DFT results

[AMSET (on r2SCAN's bands)] Sn2WO5 in P2_1/c: mobility of electrons in the photodiode = 4.2 cm²/(V s), mobility of holes in the photodiode = 2.9 cm²/(V s)
[DFT-r2SCAN] RhPd2Be3 in P-3m1: volume = 10.9 Å³ per atom
[DD-RSH-CAM with spin-orbit coupling] La2Hf2O5S2 in I4/mmm: calculated band gap = 3.87 eV
[DFT-r2SCAN] Sc3GaS in Pnma, (102) facet: work function = 3.72 eV